First-principles data

compound & symmetry & system & theory & γ$_{surf}$ [J/m²] \\
\hline
monoclinic ordered GeS$_{0.5}$Te$_{0.5}$ (010) surface & Cm & 10.1 Å film & SevenNet-l3i5 (machine-learned potential) & 0.27 \\
MnP-type platinum monogermanide (100) surface & - & 11.5 Å film & PET-MAD-S 1.6 (machine-learned potential) & 1.29 \\
cubic rhodium (111) surface & Fm-3m & 15.3 Å film & MEAM (force field) & 2.60 \\
tetragonal SnZrSr$_{2}$O$_{6}$ (100) surface & P4/mbm & 5.8 Å film & r2SCAN & 1.15 \\